Calculations on W2N (tungsten nitride) in P63/mmc with HSE06 (remark: without LO-TO splitting) yield a highest-frequency Γ mode without LO–TO splitting of 604 cm-1. With HSE06, we obtain for Sc2Ti4O11 (scandium titanium oxide) in C2/m (remark: without LO-TO splitting) a highest-frequency Γ mode without LO–TO splitting of 965 cm-1. With HSE06, we obtain for CoCu5 intermetallic in P4/mmm (+2.25% [001] uniaxial strain) (remark: without LO-TO splitting) a highest-frequency Γ mode without LO–TO splitting of 226 cm-1. With PET-MAD-S 1.6 (machine-learned potential), we obtain for V2ZnCu intermetallic in P4mm (remark: without LO-TO splitting) a highest-frequency Γ mode without LO–TO splitting of 288 cm-1.